Calculated properties

crystal, space group, theory, longitudinal wave velocity of the polycrystalline aggregate [km s⁻¹], transverse wave speed cT in a polycrystalline solid [km s⁻¹], Debye temperature ΘD from the average sound velocity [K]
CsRbV2P4, F-43m, PET-MAD-S 1.6 (machine-learned potential), 4.194, 0.754, 80.63